Calculated properties

## MgHgZnTe3 in C2221
GLLB-SC results
electron effective mass: 0.12 electron masses